First-principles data

a free-standing (010) slab of antipolar orthorhombic (Pbca) Hf0.5Zr0.5O2 with 6 cation layers (Miller indices referred to a 10.0 × 5.2 × 5.1 Å cell, alternating Hf and Zr planes, 2 H2O adsorbed per 51 Å² cell on each surface) was studied in r²SCAN+rVV10 (remark: not checked against measurements; sensitive to the arrangement of H), where its interlayer relaxation between cation layers 1 and 2 relative to the bulk (numbered from the surface with the higher vacuum level) equals -2.0 %, its interlayer relaxation between cation layers 2 and 3 relative to the bulk (numbered from the surface with the higher vacuum level) equals 0.5 %, its interlayer relaxation between cation layers 3 and 4 relative to the bulk (numbered from the surface with the higher vacuum level) equals -0.2 %, its interlayer relaxation between cation layers 4 and 5 relative to the bulk (numbered from the surface with the higher vacuum level) equals 0.4 % and its interlayer relaxation between cation layers 5 and 6 relative to the bulk (numbered from the surface with the higher vacuum level) equals -1.5 %.

an unsupported 6-cation-layer ZrO2 (110) slab cleaved from the tetragonal P42/nmc phase (both surfaces with 1 × (2 Cl in place of one O) per 26 Å² cell each, indexed to a 3.6 Å × 3.6 Å × 5.2 Å cell) was studied in r²SCAN+rVV10 (remark: not checked against measurements; it may have no barrier to the lower form; only metastable), where its interlayer relaxation between cation layers 1 and 2 relative to the bulk (numbered from the surface with the higher vacuum level) equals -4.7 %, its interlayer relaxation between cation layers 2 and 3 relative to the bulk (numbered from the surface with the higher vacuum level) equals 2.7 %, its interlayer relaxation between cation layers 3 and 4 relative to the bulk (numbered from the surface with the higher vacuum level) equals -0.5 %, its interlayer relaxation between cation layers 4 and 5 relative to the bulk (numbered from the surface with the higher vacuum level) equals 2.4 % and its interlayer relaxation between cation layers 5 and 6 relative to the bulk (numbered from the surface with the higher vacuum level) equals -4.3 %.